Ga2AlNP2 (space group Cm), neutral P vacancy (site 3 of 4), 36-atom cell, from the pure elements | PET-MAD-S 1.6 (machine-learned potential) | formation energy 1.47 eV
Sc5Si2Te (space group Fmmm), neutral Te antisite on the Sc site (9-fold site), 32-atom cell, μi = μi(pure element) | GGA-PBEsol | formation energy 0.47 eV
Ga2O4Zn (space group Imma), neutral Ga-site vacancy (4-fold site), 28-atom cell, μi = μi(pure element) | r2SCAN+rVV10 | formation energy 9.09 eV
As2Ga6PSb3 (space group Cm), neutral Ga-site vacancy (next to 2 As and 2 Sb), 36-atom cell, μi = μi(pure element) | LDA (remark: doubtful: it includes the strain energy of another functional's geometry) | formation energy 2.45 eV
AgInGa2 (space group P4/mmm), neutral Ga-on-Ag antisite, 32-atom cell, from the pure elements | HSE06 (remark: doubtful: it includes the strain energy of another functional's geometry) | formation energy 0.05 eV
As2Ga6P3Sb (space group Cm), neutral As-site vacancy (site 1 of 2), 36-atom cell, μi = μi(pure element) | GGA-PBEsol (remark: doubtful) | formation energy 2.36 eV
AgBiSe3Sr (space group P2_1/m), neutral Se-site vacancy (next to 1 Ag, 2 Bi and 3 Sr), 24-atom cell, μi = μi(pure element) | optB86b-vdW (remark: doubtful: it includes the strain energy of another functional's geometry) | formation energy 2.03 eV
Mg2N2Zn (space group C2/m), neutral Mg antisite on the Zn site, 40-atom cell, μi = μi(pure element) | r²SCAN | formation energy -0.92 eV
NbPt9Zn2 (space group P4/mmm), neutral Pt-site vacancy (site 3 of 4), 24-atom cell, μi = μi(pure element) | PET-OMat-S (machine-learned potential) | formation energy 1.49 eV
CuRh3 (space group P-6m2), neutral Rh-site vacancy (next to 3 Cu and 9 Rh), 36-atom simulation cell, Cu-rich chemical potentials | vdW-DF3-opt1 (remark: doubtful: it includes the strain energy of another functional's geometry) | formation energy 1.90 eV
HgCrF6 (space group R-3), neutral Cr vacancy, 32-atom cell, from the pure elements | r²SCAN | formation energy 14.22 eV
Pd3Se2Tl2 (space group R-3m), neutral Tl-site vacancy (8-fold site), 28-atom cell, μi = μi(pure element) | HSE06 (remark: doubtful: it includes the strain energy of another functional's geometry) | formation energy 1.44 eV